| formula | system | functional | remark | result |
|---|---|---|---|---|
| the reaction Ru(CH2CHCHCH2)(PhEt)* → Ru(CH2CHCHCH2)* + PhEt* on Ru(0001) precovered with 10.1 H per nm² | 1.59 nm² cell, PhEt: ethylbenzene | harmonic transition-state theory on rev-vdW-DF2 | this method missed its lab check on clean surfaces' barriers; an adsorbate's ring lies on the surface, and has nearly left its metal; the search may have missed a lower arrangement of the layer; may be too fast, as any rise to the separated fragments isn't counted | log10 kf(200 °C) in s⁻¹ 11.7; log10 kf(300 °C) in s⁻¹ 12.0; log10 kf(400 °C) in s⁻¹ 12.3 |
| surface reaction HCOOH_ads → CHOH_ads + O_ads on Rh(211) with 5.6 × 10¹⁴ cm⁻² of preadsorbed Cl | 1.07 nm² cell | harmonic transition-state theory on optB88-vdW//rev-vdW-DF2 | the same calculation in rev-vdW-DF2 missed its lab check on clean surfaces' barriers; the barrier may be too high, as the path starts above the reactants' lowest state | log10 kf(200 °C) in s⁻¹ -5.3; log10 kf(300 °C) in s⁻¹ -2.3; log10 kf(400 °C) in s⁻¹ -0.2; base-10 logarithm of the per-site reverse rate constant in s⁻¹ at 300 °C and unit coverages 6.2; log10 of the reactive sticking coefficient at 300 °C, neglecting site blocking by the layer -13.5 |
| reaction MoHCp(CO)3* → MoH(cyclo[CCHCHCHCH])(CO)3* + H* on Mo(110) precovered with 11.4 O per nm² | 1.75 nm² cell | harmonic transition-state theory on optB88-vdW//rev-vdW-DF2 | the same calculation in rev-vdW-DF2 missed its lab check on clean surfaces' barriers; a bond is so stretched that an adsorbate may be little more than its pieces; it may split as it lands; the layer has a lower arrangement that the search missed; the barrier may be far too high, as the path may not begin at the reactant's lowest pose; may be too fast, as any rise to the separated fragments isn't counted | log10 kf(200 °C) in s⁻¹ -11.2; log10 kf(300 °C) in s⁻¹ -7.0; log10 kf(400 °C) in s⁻¹ -4.1 |
| reaction Ir(cyclo[CH2CH2CHCHCH2CHCHCH])(Cp)* → Ir(Cp)* + cyclo[CH2CH2CHCHCH2CHCHCH]* on Ir(100) | - | harmonic transition-state theory on rev-vdW-DF2 | this method missed its lab check on barriers; an adsorbate's ring lies on the surface, and has nearly left its metal; a much lower path may exist; an earlier saddle may be higher | log10 kf(200 °C) in s⁻¹ -3.4; log10 kf(300 °C) in s⁻¹ -0.5; log10 kf(400 °C) in s⁻¹ 1.5 |
| reaction Hf(CH3O)(MeCp)2(CH3)* + H* → Hf(MeCp)2(CH3)* + CH3OH* on Hf/N-terminated HfN(100) | - | harmonic transition-state theory on RPBE//rev-vdW-DF2 | the barrier may be far too high, as the path may not begin at the reactant's lowest pose | log10 k_fwd (s⁻¹ per site, unit coverages) at 200 °C -20.2; log10 k_fwd (s⁻¹ per site, unit coverages) at 300 °C -14.5; log10 k_fwd (s⁻¹ per site, unit coverages) at 400 °C -10.5; base-10 logarithm of the per-site reverse rate constant in s⁻¹ at 300 °C and unit coverages 2.4 |
| the reaction COOH* → CO2* + H* on Al-terminated D023-ZrAl3(110) | - | harmonic transition-state theory on rev-vdW-DF2 | this method missed its lab check on barriers | log10 kf(200 °C) in s⁻¹ 1.9; log10 kf(300 °C) in s⁻¹ 3.8; log10 kf(400 °C) in s⁻¹ 5.2; base-10 logarithm of the per-site reverse rate constant in s⁻¹ at 300 °C and unit coverages 1.6 |
| reaction MoHCp2* → MoCp2* + H* on Si-terminated hexagonal MoSi2(10-11) | - | harmonic transition-state theory on r²SCAN+rVV10//rev-vdW-DF2 | the same calculation in rev-vdW-DF2 missed its lab check on barriers; the surface itself rearranges | log10 kf(200 °C) in s⁻¹ 10.1; log10 kf(300 °C) in s⁻¹ 10.6; log10 kf(400 °C) in s⁻¹ 11.1; base-10 logarithm of the per-site reverse rate constant in s⁻¹ at 300 °C and unit coverages 3.6 |
| dissociation of adsorbed RuCl2(CO)3 into adsorbed RuCl2(CO)2 and CO on Al-terminated RuAl(100) with 13.0 preadsorbed H atoms per nm² | 1.07 nm² cell | harmonic transition-state theory on r²SCAN+rVV10//rev-vdW-DF2 | the same calculation in rev-vdW-DF2 missed its lab check on clean surfaces' barriers; the layer rearranges into a higher form than its reference, and a lower one may exist; it may split as it lands; the barrier may be too high, as the path starts above the reactants' lowest state; may be too fast, as any rise to the separated fragments isn't counted | log10 kf(200 °C) in s⁻¹ 5.3; log10 kf(300 °C) in s⁻¹ 6.8; log10 kf(400 °C) in s⁻¹ 7.8 |
| the reaction CHNHC* → CHNC* + H* on Co/Si-terminated CoSi2(110) | - | harmonic transition-state theory on r²SCAN+rVV10//rev-vdW-DF2 | the same calculation in rev-vdW-DF2 missed its lab check on barriers | log10 kf(200 °C) in s⁻¹ 7.7; log10 kf(300 °C) in s⁻¹ 8.7; log10 kf(400 °C) in s⁻¹ 9.4; base-10 logarithm of the per-site reverse rate constant in s⁻¹ at 300 °C and unit coverages 7.9 |
| reaction Al(CH3CH(CH2)CH3)2(iPr-amd)* → Al(CH3CH(CH2)CH3)(iPr-amd)* + CH3CH(CH2)CH3* on Al-terminated NiAl(100) | iPr-amd: N,N'-diisopropylacetamidinate | harmonic transition-state theory on optB88-vdW//rev-vdW-DF2 | the same calculation in rev-vdW-DF2 missed its lab check on barriers | log10 kf(200 °C) in s⁻¹ 7.3; log10 kf(300 °C) in s⁻¹ 8.3; log10 kf(400 °C) in s⁻¹ 9.0; base-10 logarithm of the per-site reverse rate constant in s⁻¹ at 300 °C and unit coverages -4.9; log10 of the reaction probability per gas-surface collision at 300 °C 0.0 |
| SiBr4(ads) → SiBr3(ads) + Br(ads) on Si-terminated Mo5Si3(110) | - | harmonic transition-state theory on r²SCAN+rVV10//rev-vdW-DF2 | the same calculation in rev-vdW-DF2 missed its lab check on barriers | log10 kf(200 °C) in s⁻¹ 8.4; log10 kf(300 °C) in s⁻¹ 9.2; log10 kf(400 °C) in s⁻¹ 9.8; base-10 logarithm of the per-site reverse rate constant in s⁻¹ at 300 °C and unit coverages -6.1; log10 of the reaction probability per gas-surface collision at 300 °C -3.1 |
| the reaction Al(iPr-amd)(C2H5)* → Al(iPr-amd)* + C2H5* on Al-terminated Ni2Al3(10-11) | iPr-amd: N,N'-diisopropylacetamidinate | harmonic transition-state theory on RPBE//rev-vdW-DF2 | the barrier may be far too high, as the top wasn't joined to the reactant; no saddle, as the path falls straight to the products | log10 kf(200 °C) in s⁻¹ 11.9; log10 kf(300 °C) in s⁻¹ 12.4; log10 kf(400 °C) in s⁻¹ 12.7; base-10 logarithm of the per-site reverse rate constant in s⁻¹ at 300 °C and unit coverages 13.1 |